Computed values

| Formula | Symmetry | Case | Theory | ¹³C Fermi contact term a [MHz] | Axial component b of the carbon-13 hyperfine tensor (A∥ = a + 2b) [MHz] | net spin within the atom's Voronoi cell [electrons] | Local s-channel spin population (PAW-sphere projection) [electrons] | net p-electron spin within the atom's projector augmented-wave sphere [electrons] |
|---|---|---|---|---|---|---|---|---|
| 4H-SiC | P63mc | Mg on Si's site next to N on C's site, 4H polytype, charge 0, spin 1/2, on the hexagonal site of C and the quasi-cubic site of Si, about C1 symmetry, nucleus: C with 3 Si at 1.82 to 1.83 Å and 1 Mg at 2.08 Å, 3.4 Å from the atom with the most spin | HSE06 | 8.26 | 4.98 | 0.047 | 0.002 | 0.026 |
| carbon | Fd-3m | substitutional cobalt, charge 0, spin 1/2, about C2v symmetry, nucleus: C with 4 C at 1.52 to 1.55 Å, 3.91 Å from the atom with the most spin, mean of 2 alike | HSE06 | 23.8 | 2.84 | 0.022 | 0.004 | 0.013 |